Calculated properties

compound	space group	functional	⟨dNN⟩ (Ga site, 3-fold coordination) [Å]
Ga2ClBr5	Pm	HSE06+D3	2.230